Calculated properties

r2SCAN+rVV10 run on a-ZnO-Ga2O3-WO3 (molar ratio 68.7:22.7:8.6) (remark: a learned potential made the glass) finished: mass density = 5.649 g cm⁻³, modulus of elasticity in tension = 91.7 GPa, average cation coordination number = 4.44, average bond length = 1.938 Å, formation energy relative to the pure elements = -1.82 eV/atom
r2SCAN with HSE06's shift run on a-SiO2-B2O3-ZnO (molar ratio 66.7:19:14.3) (remark: a learned potential made the glass) finished: calculated Tauc-plot optical bandgap = 5.93 eV, n at 633 nm = 1.505
r2SCAN with HSE06's shift run on a-Ga2O3-In2O3-WO3 (molar ratio 42:26.1:31.9) (remark: a learned potential made the glass) finished: calculated Tauc-plot optical bandgap = 3.83 eV, n at 633 nm = 1.964
DFT-r2SCAN run on a-TiO2-La2O3-Ta2O5 (molar ratio 85.7:10.9:3.4) (remark: a learned potential made the glass) finished: static dielectric constant ε0 = 28.2
r2SCAN+rVV10 run on a-Si0.72Y0.28O1.28N0.38 (remark: a learned potential made the glass) finished: mass density = 3.430 g cm⁻³, modulus of elasticity in tension = 108 GPa, average cation coordination number = 4.70, average bond length = 1.926 Å, formation energy relative to the pure elements = -2.73 eV/atom
DFT-r2SCAN run on amorphous Si72B20Al8 oxynitride with 46% N (remark: a learned potential made the glass) finished: static dielectric constant ε0 = 5.78
r2SCAN+rVV10 run on amorphous Sb34Te36Se30 (remark: a learned potential made the glass) finished: mass density = 5.607 g cm⁻³, modulus of elasticity in tension = 21.1 GPa, average coordination number Z = 2.57, average bond length = 2.775 Å, formation energy relative to the pure elements = -0.0743 eV/atom
r2SCAN with HSE06's shift run on a-In2O3-SnO2-Al2O3 (molar ratio 56.8:30.5:12.7) (remark: a learned potential made the glass) finished: n at 633 nm = 2.048
r2SCAN+rVV10 run on a-In2O3-Ga2O3-ZnO (38.7 mol% ZnO and 22.6 mol% Ga2O3, balance In2O3) (remark: a learned potential made the glass) finished: mass density = 6.192 g cm⁻³, modulus of elasticity in tension = 105 GPa, average cation coordination number = 5.01, average bond length = 2.059 Å, formation energy relative to the pure elements = -1.79 eV/atom
r2SCAN with HSE06's shift run on amorphous Ge39Te40Se21 (remark: a learned potential made the glass; this method failed a lab check: Tauc gap, between like materials) finished: calculated Tauc-plot optical bandgap = 0.482 eV
r2SCAN+rVV10 run on amorphous Hf64Ta19Sc12Ti5 oxide (remark: a learned potential made the glass) finished: mass density = 8.307 g cm⁻³, modulus of elasticity in tension = 134 GPa, average cation coordination number = 6.20, average bond length = 2.072 Å, formation energy relative to the pure elements = -3.57 eV/atom
r2SCAN+rVV10 run on amorphous Ga2O3/In2O3-doped ZnO (7.8 mol% Ga2O3 and 3.3 mol% In2O3) (remark: a learned potential made the glass) finished: mass density = 5.655 g cm⁻³, modulus of elasticity in tension = 98.2 GPa, average cation coordination number = 4.27, average bond length = 1.981 Å, formation energy relative to the pure elements = -1.63 eV/atom
r2SCAN with HSE06's shift run on a-C24H21Si55 (2.424 g/cc) (remark: a learned potential made the glass; this method failed a lab check: refractive index) finished: n at 633 nm = 3.255
r2SCAN+rVV10 run on amorphous Ta67W33 oxide (remark: a learned potential made the glass) finished: mass density = 6.607 g cm⁻³, modulus of elasticity in tension = 64.7 GPa, average cation coordination number = 5.40, average bond length = 1.922 Å, formation energy relative to the pure elements = -2.72 eV/atom
r2SCAN with HSE06's shift run on a-Te50Ga30Ge14As6 (remark: a learned potential made the glass; this method failed a lab check: Tauc gap, between like materials) finished: calculated Tauc-plot optical bandgap = 0.828 eV
DFT-r2SCAN run on a-Al2O3-HfO2-Y2O3-SrO (molar ratio 20.7:35.9:17.2:26.2) (remark: a learned potential made the glass) finished: static dielectric constant ε0 = 14.4
a learned potential run on a-Se52As48 finished: mass density = 4.258 g cm⁻³, total atom concentration = 33.29 atoms/nm³, MCN = 2.49
r2SCAN with HSE06's shift run on a-Se72Sb15Ge13 (remark: a learned potential made the glass; this method failed a lab check: Tauc gap, between like materials) finished: calculated Tauc-plot optical bandgap = 1.50 eV
DFT-r2SCAN run on Zr62Si27Al11 amorphous alloy (remark: a learned potential made the glass) finished: mass density = 5.605 g cm⁻³, average coordination number Z = 11.8, average bond length = 3.038 Å, formation energy relative to the pure elements = -0.515 eV/atom
r2SCAN+rVV10 run on a-HfO2-Al2O3-ZrO2-Sc2O3 (molar ratio 45.3:17.6:28.9:8.2) (remark: a learned potential made the glass) finished: mass density = 6.484 g cm⁻³, modulus of elasticity in tension = 152 GPa, average cation coordination number = 5.94, average bond length = 2.056 Å, formation energy relative to the pure elements = -3.59 eV/atom
r2SCAN+rVV10 run on amorphous Ta57Ga34La9 oxide (remark: a learned potential made the glass) finished: mass density = 6.644 g cm⁻³, modulus of elasticity in tension = 81.3 GPa, average cation coordination number = 5.31, average bond length = 1.997 Å, formation energy relative to the pure elements = -2.80 eV/atom
DFT-r2SCAN run on a-La2O3-Y2O3 (molar ratio 79:21) (remark: a learned potential made the glass) finished: static dielectric constant ε0 = 24.0
r2SCAN with HSE06's shift run on a-SiO2-B2O3-Al2O3-TiO2 (molar ratio 85.2:5.5:3.8:5.5) (remark: a learned potential made the glass) finished: n at 633 nm = 1.518
DFT-r2SCAN run on a-SnO2-Al2O3-In2O3 (molar ratio 61.1:23.6:15.3) (remark: a learned potential made the glass) finished: static dielectric constant ε0 = 13.0
r2SCAN+rVV10 run on a-Te51Ge27As12Sb10 (remark: a learned potential made the glass) finished: mass density = 5.443 g cm⁻³, modulus of elasticity in tension = 22.5 GPa, average coordination number Z = 2.80, average bond length = 2.684 Å, formation energy relative to the pure elements = 0.0512 eV/atom
DFT-r2SCAN run on amorphous Si92B8 oxynitride with 59% N (remark: a learned potential made the glass) finished: static dielectric constant ε0 = 6.44
r2SCAN+rVV10 run on a-SnO2-In2O3-Ga2O3-ZnO (molar ratio 44:20:13.3:22.7) (remark: a learned potential made the glass) finished: mass density = 6.294 g cm⁻³, modulus of elasticity in tension = 113 GPa, average cation coordination number = 5.27, average bond length = 2.051 Å, formation energy relative to the pure elements = -1.78 eV/atom
r2SCAN+D3 run on amorphous Ge31As27Te34.4Se7.6 (remark: a learned potential made the glass) finished: calculated energy gap excluding band tails = 1.07 eV
r2SCAN with HSE06's shift run on a-SiO2-Al2O3-SrO (molar ratio 78.9:8.1:13) (remark: a learned potential made the glass) finished: calculated Tauc-plot optical bandgap = 6.85 eV, n at 633 nm = 1.540
DFT-r2SCAN run on a-Se40Ge29Te17In14 (remark: a learned potential made the glass) finished: static dielectric constant ε0 = 19.6
DFT-r2SCAN run on a-Zr0.58Hf0.42O0.96N0.69 (remark: a learned potential made the glass) finished: static dielectric constant ε0 = 27.3
DFT-HSE06 run on amorphous Si13Sb11Ge5Te71 (remark: a learned potential made the glass) finished: calculated energy gap excluding band tails = 1.43 eV